Computed values

crystal; symmetry; case; theory; density of electronic states g(E) within roughly 0.2 eV on either side of the Fermi level [states/eV per atom]
(100) NbSi₂Ti surface; Immm; 3.6 Å film; DFT-PBE; 1.150